{"formula": "Mg4MnCd3S4Te4", "sg": "Cm", "case": "+4.5% axial strain along [010] at fixed cross-section", "xc": "hybrid DFT (HSE06)", "calculated band gap [eV]": 2.2}
{"formula": "K2HgSnS4", "sg": "C2", "xc": "M08-HX", "calculated band gap [eV]": 5.0}
{"formula": "intermetallic Mg2RuGa", "sg": "P63/mmc", "xc": "hybrid DFT (HSE06)", "calculated band gap [eV]": 0.0}
{"formula": "HfZrO4", "sg": "I41/a", "xc": "WC", "calculated band gap [eV]": 4.2}
{"formula": "lutetium gallium chloride LuGaCl6", "sg": "C2", "xc": "DD-r2SCANH", "calculated band gap [eV]": 6.7}
{"formula": "Ta7Mo", "sg": "R-3m", "case": "+3.6% uniaxial strain along [1-100], other dimensions held", "xc": "SCAN+rVV10", "calculated band gap [eV]": 0.0}
{"formula": "AgBC4As4", "sg": "P-43m", "xc": "GW (G₀W₀@HSE06)", "calculated band gap [eV]": 4.9}
{"formula": "iridium tin telluride IrSnTe4", "sg": "P2/m", "xc": "hybrid DFT (HSE06)", "calculated band gap [eV]": 0.0}
{"formula": "L12 TiCo3", "case": "ε_biax = -1.5% in the (110) plane", "xc": "DFT (PBEsol)", "calculated band gap [eV]": 0.0}
{"formula": "intermetallic BaNiPb2", "sg": "Cmcm", "xc": "hybrid DFT (HSE06)", "calculated band gap [eV]": 0.0}
{"formula": "hcp copper", "sg": "P63/mmc", "case": "ε_biax = +4.5% in the (0001) plane", "xc": "DFT (PBEsol)", "calculated band gap [eV]": 0.0, "experiment": "unstrained Cu (Fm-3m): band gap = 0 eV (a metal, no gap)"}
{"formula": "AgSeO2F", "sg": "P21/m", "xc": "M06-SX", "calculated band gap [eV]": 4.4}